When the aqueous half-reaction [Ce(OH)(H2O)7]³⁺ + H⁺ + e⁻ ⇌ [Ce(H2O)8]³⁺ is calculated with r²SCAN-D4/SMD//B3LYP-D4 with 12 explicit outer waters (remark: the method's mean absolute error on like measurements is 0.30 V; Ce's f orbital was held fixed, which can move it by several kJ/mol), the standard reduction potential vs SHE is 1.09 V.
We ran r²SCAN+rVV10 on a single W adatom on monolayer WS2 (remark: the adatom is metastable, as it's lower once it enters or rearranges the surface) and found that its distance to the nearest S atom (at its lowest site) is 2.42 Å, its height above the clean surface's outermost atom (at its lowest site) is 1.55 Å, its Bader charge (at its lowest site) is 0.62 e and its magnitude of its Hirshfeld spin moment (at its lowest site) is 4.05 μB.
When the gas-phase ion-pair formation e⁻ + Co(EtCp) → Co⁺ + EtCp⁻ + e⁻ is calculated with CCSD(T)//ωB97X-D3(BJ) (remark: not checked against measurements), the thermochemical threshold energy at 0 K is 9.04 eV.
We ran r²SCAN on La11Ni4In9 (Cmmm) (r2SCAN structure, axes c < a < b) and found that its product ρλ of resistivity and mean free path (constant mean free path, along a) is 70.0 ×10⁻¹⁶ Ω m², its product ρλ of resistivity and mean free path (constant mean free path, along b) is 52.8 ×10⁻¹⁶ Ω m², its product ρλ of resistivity and mean free path (constant mean free path, along c) is 16.7 ×10⁻¹⁶ Ω m² and its product ρλ of resistivity and mean free path (constant mean free path, from the conductivity's mean over directions) is 32.2 ×10⁻¹⁶ Ω m².
When a free-standing (0001) film of 6 cation layers cut from wurtzite (P63mc) ZnO (2×2 cell, with 2 × (NH2⁻ added on the positive face and H⁺ added on the negative face) per 36 Å² cell) is calculated with r²SCAN+rVV10 (remark: not checked against measurements), the mean bond length of NH2 bound to 2 cations (at the polarization's positive face) is 2.08 Å, the mean Bader charge of NH2 bound to 2 cations (at the polarization's positive face) is -0.56 e, the mean bond length of O bound to 4 cations (at the polarization's positive face) is 1.99 Å and the mean Bader charge of O bound to 4 cations (at the polarization's positive face) is -1.26 e.
We ran a collision-limit estimate on ωB97M-V//PBE0-D3(BJ) on the gas-phase reaction GeH3Ph → GeH3 + Ph (remark: not checked against measurements) and found that its log10 of an upper bound on the high-pressure rate constant in s⁻¹ (200 °C) is -22.0, its log10 of an upper bound on the high-pressure rate constant in s⁻¹ (300 °C) is -15.0 and its log10 of an upper bound on the high-pressure rate constant in s⁻¹ (400 °C) is -10.1.
We ran r²SCAN on HSE06 geometries on the point defect Vac_Ga in beta-Ga₂O₃ (charge +1, spin 1, on the Ga site with 4 O at a mean 1.84 Å, about C1 symmetry, nucleus: O with 1 O at 1.31 Å and 1 Ga at 2.17 Å, 6.56 Å from the atom with the most spin) (remark: a lower, rearranged state exists; the state is in doubt; in a test radical the isotropic part was over 25% off the all-electron value) and found that its isotropic ¹⁷O hyperfine coupling a is -39.5 MHz and its axial ¹⁷O hyperfine coupling b (A∥ = a + 2b) is -48.7 MHz.
When gaseous Pd(PF3)4 is calculated with PBE0-D3(BJ), the Pd-P distance (centre to ligand) is 2.267 Å, the intrinsic atomic orbital charge on the central Pd is 0.12 e and the Bader charge on the central Pd is -0.24 e.
We ran CCSD(T)//ωB97X-D3(BJ) on the gas-phase dissociative ionization e⁻ + CoF2Cl → CoF2 + Cl⁺ + 2 e⁻ (remark: not checked against measurements) and found that its thermochemical threshold energy at 0 K is 14.91 eV.
We ran r²SCAN+rVV10 on a C atom (in C2H6N; bonded to 3 H and N; one of 2 alike) of reacted Sn(NMe2)4 (split into C6H18N3Sn (on Co and Si) and C2H6N (on Si)) on (111)-oriented CoSi₂ with a bare surface ending in the atomic planes Si, Co, Si (adsorbate coverage of 0.91 per nm²) (remark: other products may be lower) and found that its shortest bond length C-H is 1.09 Å, its longest bond length C-H is 1.10 Å, its bond length C-N is 1.45 Å and its height above the adsorbate-free surface's top heavy atom is 2.5 Å.
We ran scalar-relativistic Hartree-Fock on an isolated pair of neutral Si and W atoms (lowest electronic state found, relative to the separate atoms) (remark: not checked against measurements; lacks spin-orbit coupling, which matters here) and found that its interaction energy (0.9 Å apart) is 191.9 eV, its interaction energy (1 Å apart) is 123.4 eV, its interaction energy (1.1 Å apart) is 79.60 eV, its interaction energy (1.2 Å apart) is 51.92 eV, its interaction energy (1.3 Å apart) is 33.73 eV and its interaction energy (1.4 Å apart) is 22.03 eV.
We ran r²SCAN on a Ga atom (bonded to 5 O; 3.26 Å from the defect) at an O vacancy (charge 0; the missing O was bonded to 2 In and 1 Ga; nearest metals In at 1.8 Å, In at 2.3 Å, Ga at 3.0 Å, Ga at 3.1 Å and Ga at 3.3 Å) in amorphous In-Ga oxide (In:Ga = 1:1) (remark: not checked against measurements; a learned potential made the glass; with the core hole its sign may differ) and found that its initial-state Ga 1s binding-energy shift (relative to its element's mean in the defect-free film) is -0.05 eV and its initial-state Ga 1s binding-energy shift (relative to the same atom without the defect) is 0.06 eV.
When a C atom (bonded to 4 Si at 1.88 to 1.89 Å; 6.4 Å into the 4H-SiC from the interface) in a stack of SiO₂-covered 4H-SiC(11̄00) is calculated with PBEsol ΔSCF on HSE06 geometries (remark: atoms' shifts narrowly missed their lab check; one small model of the interface), the core-level C 1s binding-energy shift (relative to the mean line inside the 4H-SiC) is -0.01 eV, the initial-state part of the C 1s shift (relative to the mean line inside the 4H-SiC) is -0.01 eV and the final-state (screening) part of the C 1s shift (relative to the mean line inside the 4H-SiC) is 0.00 eV.
When the point defect O_F in CaF₂ (Fm3̄m) is calculated with DD-RSH-CAM, the distance from the O atom to its nearest neighbour, Ca (charge 0) is 2.38 Å, the displacement of the O atom from the lattice site (charge 0) is 0.00 Å, the distance from the O atom to its nearest neighbour, Ca (charge -1) is 2.21 Å and the displacement of the O atom from the lattice site (charge -1) is 0.00 Å.
When gaseous CrO2(OH) (name: hydroxodioxochromium) is calculated with binary-encounter-Bethe (BEB) theory on Hartree-Fock orbitals with an ωB97M-V threshold (remark: not checked against measurements; its ionization threshold is unsure; Hartree-Fock's electronic state may differ from DFT's), the electron-impact ionization rate coefficient (Maxwellian electrons, kT = 2 eV) is 4.4e-17 m³/s, the electron-impact ionization rate coefficient (Maxwellian electrons, kT = 3 eV) is 5.2e-16 m³/s, the electron-impact ionization rate coefficient (Maxwellian electrons, kT = 5 eV) is 4.7e-15 m³/s and the electron-impact ionization rate coefficient (Maxwellian electrons, kT = 10 eV) is 3.3e-14 m³/s.
When the isolated neutral Te–Ba diatomic system (lowest state found, head-on (180° c.m. scattering), c.m. energies) is calculated with scalar-relativistic ωB97M-V (remark: not checked against measurements), the distance of closest approach (at 1000 eV) is 0.750 Å and the distance of closest approach (at 3000 eV) is 0.537 Å.
We ran r²SCAN on P on Ge's site in diamond-cubic Ge (Fd-3m) (in its lowest form at each charge) and found that its relaxation volume (charge +1, Fermi level at the valence band top) is -2.9 Å³, its relaxation volume (charge +1, Fermi level at the conduction band bottom) is 4.5 Å³, its slope of the formation energy with tensile biaxial strain in the (001) plane (charge +1, Fermi level at the valence band top) is 17 meV/% and its slope of the formation energy with tensile strain under uniaxial stress along [110] (charge +1, Fermi level at the valence band top) is 8 meV/%.
We ran optB88-vdW//rev-vdW-DF2 on CH₃CH₂CH₂C(ads) → CH₂CH₂CH₂C(ads) + H(ads) on the Ir(211) surface (remark: not checked against measurements) and found that its reaction energy (each species adsorbed separately) is -0.53 eV.
When one N atom replacing one O atom in amorphous In-Ga-Zn oxide (In:Ga:Zn atomic ratio 4:2:3) (O site, first coordination shell in the undefected structure: 3 In at 2.05, 2.10, 2.11 Å) is calculated with HSE06 (remark: a learned potential made the glass; not checked against measurements, and a related check on crystals missed; one site in one model), the transition level above valence band (+1/-1) is 1.74 eV.
When an O vacancy holding one H in amorphous In-Ga-Zn oxide (In:Ga:Zn = 3:1:1) is calculated with HSE06 (remark: a learned potential made the glass; not checked against measurements; leaves out levels buried in the valence band; some of its traps are shallow in r2SCAN, and may ionise in a larger cell), the standard deviation over sites of the filled Kohn-Sham defect level (charge -1) is 0.35 eV.
When the 30° basal-plane Shockley partial in GaN (P6₃mc) (Burgers vector 1/3⟨1-100⟩, line along ⟨11-20⟩, glide plane (0001), core structure: Ga core: glide set, with its core atoms paired along the line; N core: glide set, unreconstructed, dipole array with cores 15 Å apart) is calculated with HSE06 on r²SCAN geometries (remark: not checked against measurements; the cell has little or no gap, so it may not be converged), the line energy (core, elastic and stacking fault parts, mean of the Ga and N cores) is 0.831 eV/Å.
We ran r²SCAN+rVV10 on Gd-doped wurtzite Al₀.₈₃Sc₀.₁₇N with Gd on 4.17% of cation sites (zero pressure, one Al₃₈Sc₈Gd₂N₄₈ SQS) and found that its mean Born effective charge of Al (perpendicular to c) is 2.59 e, its mean Born effective charge of Al (along c) is 2.71 e, its mean Born effective charge of Gd (perpendicular to c) is 3.13 e, its mean Born effective charge of Gd (along c) is 3.33 e, its mean Born effective charge of Sc (perpendicular to c) is 3.03 e and its mean Born effective charge of Sc (along c) is 3.23 e.
We ran LDA on hexagonal wurtzite Al₀.₇₅Sc₀.₂₅N with 4.17% anion-site As doping (zero pressure, one Al₃₆Sc₁₂N₄₆As₂ SQS) and found that its static permittivity perpendicular to c (at fixed strain) is 10.25 and its static permittivity along c (at fixed strain) is 13.48.
We ran r²SCAN ΔSCF on r²SCAN+rVV10 geometries on a Cl atom (in Cl2Sn; bonded to Sn, and to 2 Ni of the surface) of reacted SnCl4 (split into Cl2Sn (on Ni and Si) and 2 × Cl (on Si)) on bare NiSi (010) substrate (Pnma axes, b < a, c) (adsorbate coverage of 0.89 per nm²) (remark: not checked against measurements; the thin slab distorts; the surface is metastable, as it has a lower form; other products may be lower) and found that its core-level Cl 2p3/2 binding-energy shift (relative to Cl bonded to Sn in gaseous SnCl4, after adding the adsorbate-free surface's work function) is -3.35 eV, its initial-state part of the Cl 2p3/2 shift (relative to Cl bonded to Sn in gaseous SnCl4, after adding the adsorbate-free surface's work function) is -0.62 eV and its final-state (screening) part of the Cl 2p3/2 shift (relative to Cl bonded to Sn in gaseous SnCl4, after adding the adsorbate-free surface's work function) is -2.73 eV.